{"compound": "rhombohedral LaCo2Ga", "space_group": "#166", "method": "r2SCAN meta-GGA", "L* value": 79, "CIE 1976 a* coordinate": -1, "CIE b*": 5, "metric chroma C*_ab": 5}
{"compound": "cubic Ca3Pd4Al4", "space_group": "#217", "method": "r2SCAN meta-GGA", "PDOS(E_F) of calcium 3d orbitals per eV per atom of Ca": 0.30, "PDOS(E_F) of palladium 4d orbitals per eV per atom of Pd": 0.19, "PDOS(E_F) of aluminum 3p orbitals per eV per atom of Al": 0.73}
{"compound": "tetragonal HfMoCu", "space_group": "#129", "method": "r2SCAN meta-GGA", "magnitude of e²qQ/h at the Mo site [MHz]": 0.923, "highest ν_NQR(Mo) [MHz]": 0.277, "principal component of the electric field gradient at the copper site [×10²¹ V/m²]": 0.28, "EFG asymmetry parameter η at the Cu site": 0.00, "magnitude of e²qQ/h at the Cu site [MHz]": 1.47, "highest ν_NQR(Cu) [MHz]": 0.736}
{"compound": "monoclinic Ba2MnNbO6", "space_group": "#15", "method": "r2SCAN+U", "C46 [GPa]": -12.2}
{"compound": "tetragonal RbTlS2", "space_group": "#140", "method": "r2SCAN+rVV10 shifted to the HSE06 gap", "theoretical absorption threshold measured from the band-gap energy [eV]": 0.03, "direct absorption edge (α = 10 μm⁻¹) [eV]": 3.01, "α at 589 nm (direct transitions only) [per μm]": 0.00, "limiting efficiency of a 0.5-micrometre-thick solar cell based on the direct absorption spectrum [%]": 13.9}
{"compound": "tetragonal BaPtSb", "space_group": "#109", "method": "r2SCAN+rVV10", "resistivity × MFP, worst axis [×10⁻¹⁶ Ω m²]": 36.3}
{"compound": "orthorhombic ordered MgIn0.5Al0.5", "space_group": "#47", "method": "r2SCAN meta-GGA", "real part ε_1 of the complex permittivity for 633 nm light": -31, "imaginary part of the dielectric constant at a wavelength of 633 nm": 33}
{"compound": "triclinic BaGeO3 (barium germanate)", "space_group": "#2", "method": "HSE06 hybrid DFT", "theoretical smallest direct band-gap energy E_g,dir [eV]": 5.24, "theoretical band gap with SOC [eV]": 5.17}
{"compound": "triclinic YMnGeO5", "space_group": "#2", "method": "r2SCAN+U", "bulk-to-shear modulus ratio": 2.45, "v_l [km s⁻¹]": 6.52, "transverse elastic wave velocity v_t [km s⁻¹]": 3.35, "mean sound speed [km s⁻¹]": 3.75, "T_Debye [K]": 490, "theoretical minimum κ_L [W m-1 K-1]": 1.4}
{"compound": "Sr2Au2Ge", "space_group": "C2/m", "method": "r2SCAN meta-GGA", "free-carrier plasma frequency [eV]": 2.35, "RMS Fermi velocity [×10⁵ m/s]": 3.66, "ρλ [×10⁻¹⁶ Ω m²]": 36.9, "smallest principal plasma frequency [eV]": 1.17, "maximum plasma energy ħω_p [eV]": 3.20, "ρλ product along the best axis [×10⁻¹⁶ Ω m²]": 20.6}
{"compound": "tetragonal ZrNb2Pd9", "space_group": "#139", "method": "r2SCAN meta-GGA", "optical reflectivity R at 450 nm [%]": 59, "optical reflectivity R at 550 nm [%]": 54, "optical reflectivity R at 633 nm [%]": 54, "optical reflectivity R at 650 nm [%]": 54}
{"compound": "tetragonal Ba6Zn6HfS14", "space_group": "#140", "method": "r2SCAN meta-GGA", "electron effective mass [m0]": 1.50}